| compound | symmetry | system | theory | result |
|---|---|---|---|---|
| L12 TaCo<sub>3</sub> | - | In dopant on a Co site, 1 of 24 replaced | DFT-HSE06 | density of states within about 0.4 eV of the Fermi level 0.372 states/eV per atom |
| TiV<sub>5</sub>Sb<sub>2</sub> | P-4m2 | - | DFT-HSE06 | density of states within about 0.4 eV of the Fermi level 0.628 states/eV per atom |
| NiAs-type SnCu | P63/mmc | - | DFT-r2SCAN | density of states within about 0.4 eV of the Fermi level 0.326 states/eV per atom |
| Ti4GaSn | P-6m2 | Al substituting for Ga, 1 in 6 | DFT-r2SCAN | density of states within about 0.4 eV of the Fermi level 0.881 states/eV per atom |
| La2AlSi | Pmc21 | - | DFT-HSE06 | density of states within about 0.4 eV of the Fermi level 0.710 states/eV per atom |
| dinickel boride | Pnma | - | optB86b-vdW | density of states within about 0.4 eV of the Fermi level 0.588 states/eV per atom |
| Ta2W3S9Se | R3m | - | optB88-vdW | density of states within about 0.4 eV of the Fermi level 0.280 states/eV per atom |
| MnFe<sub>3</sub>Se<sub>4</sub> | P-42m | - | DFT (LDA) | density of states within about 0.4 eV of the Fermi level 0.998 states/eV per atom; spin polarisation near the Fermi level -27.06 %; largest spin moment on one atom 2.279 μB |
| Ta2MoCN2 | Pm | - | DFT-PBEsol | density of states within about 0.4 eV of the Fermi level 0.196 states/eV per atom |
| Sr<sub>2</sub>Pd<sub>6</sub>CuAg<sub>3</sub> | P-6m2 | - | DFT-r2SCAN | density of states within about 0.4 eV of the Fermi level 0.376 states/eV per atom; energy of mixing from SrPd3Cu2 and SrPd3Ag2 in the P6/mmm structure 12.25 meV/atom |
| Sr<sub>2</sub>Rh<sub>4</sub>NiSb<sub>3</sub> | C222 | Pt dopant on a Rh site (site 2 of 3), 1 of 12 replaced | DFT-HSE06 | density of states within about 0.4 eV of the Fermi level 0.487 states/eV per atom; spin polarisation near the Fermi level -11.19 %; net spin moment of the cell 1.293 μB; largest spin moment on one atom 1.062 μB |
| Ti<sub>6</sub>NO<sub>2</sub> | P-31m | neutral native O interstitial, cell size N<sub>atoms</sub> = 27 | DFT-HSE06 | density of states within about 0.4 eV of the Fermi level 0.402 states/eV per atom |
| Ta<sub>8</sub>Nb<sub>5</sub> | P-1 | neutral antisite Nb on the Ta sublattice (site 4 of 4), cell size N<sub>atoms</sub> = 26 | DFT-r2SCAN | density of states within about 0.4 eV of the Fermi level 1.259 states/eV per atom |
| titanium trialuminide | Fmmm | - | DFT-HSE06 | density of states within about 0.4 eV of the Fermi level 0.342 states/eV per atom |
| Ca2Zn6Si3 | P31m | neutral Zn vacancy (4-fold site), 33-atom cell | MS-PBEl | density of states within about 0.4 eV of the Fermi level 0.262 states/eV per atom |
| TiNbCo<sub>4</sub>Al<sub>2</sub> | P-4m2 | Ta dopant on a Nb site, 1 of 4 replaced | vdW-DF2 | density of states within about 0.4 eV of the Fermi level 0.856 states/eV per atom |
| HfTaPd<sub>6</sub> | P6<sub>3</sub>/mmc | - | MS-B86bl | density of states within about 0.4 eV of the Fermi level 0.320 states/eV per atom |
| TaSn<sub>4</sub>S<sub>5</sub>Se<sub>5</sub> | Cm | - | DFT (LDA) | density of states within about 0.4 eV of the Fermi level 0.150 states/eV per atom |
| Y5ZrSb6 | C2/m | neutral Y vacancy (site 1 of 3), 36-atom cell | DFT-r2SCAN | density of states within about 0.4 eV of the Fermi level 0.200 states/eV per atom |
| Pd<sub>4</sub>Ag<sub>5</sub> | C2/m | - | r²SCAN+SOC | density of states within about 0.4 eV of the Fermi level 0.389 states/eV per atom |
| La<sub>2</sub>IrPt<sub>3</sub>Ga<sub>4</sub> | C222 | Si dopant on a Ga site (site 3 of 3), 1 of 12 replaced | DFT-r2SCAN | density of states within about 0.4 eV of the Fermi level 0.523 states/eV per atom |
| Y6Cu18ZnGa11 | R32 | - | DFT-HSE06 | density of states within about 0.4 eV of the Fermi level 0.382 states/eV per atom |
| TaWMoP3 | R3 | neutral W vacancy, 24-atom cell | DFT (LDA) | density of states within about 0.4 eV of the Fermi level 0.367 states/eV per atom |
| ThCr2Si2-type SrRh<sub>2</sub>As<sub>2</sub> | - | - | WC | density of states within about 0.4 eV of the Fermi level 0.714 states/eV per atom |
| TaMoN | P4/nmm | - | rMS-RPBEl | density of states within about 0.4 eV of the Fermi level 0.268 states/eV per atom |
| TiPt<sub>2</sub>SSe<sub>5</sub> | P3m1 | Sb dopant on a S site, 1 of 4 replaced | MS1 | density of states within about 0.4 eV of the Fermi level 0.275 states/eV per atom |
| ZrNi<sub>4</sub>Cu | F-43m | neutral antisite Zr on the Cu sublattice, cell size N<sub>atoms</sub> = 24 | DFT-HSE06 | density of states within about 0.4 eV of the Fermi level 0.421 states/eV per atom |
| Sr4Bi2Sb | I-42d | - | r²SCAN+SOC | density of states within about 0.4 eV of the Fermi level 0.597 states/eV per atom |
| Ti<sub>2</sub>Pd | Fmmm | - | DFT-r2SCAN | density of states within about 0.4 eV of the Fermi level 0.692 states/eV per atom |
| Mg2AuIn | P4/mmm | Ge substituting for In, 1 in 8 | BLYP | density of states within about 0.4 eV of the Fermi level 0.334 states/eV per atom |
| VSn2NbS8 | P2/m | - | MS-B86bl | density of states within about 0.4 eV of the Fermi level 0.199 states/eV per atom; spin polarisation near the Fermi level 62.33 %; largest spin moment on one atom 1.638 μB |
| ZrRh<sub>2</sub>Cu | P4/mmm | - | HISS | density of states within about 0.4 eV of the Fermi level 0.406 states/eV per atom |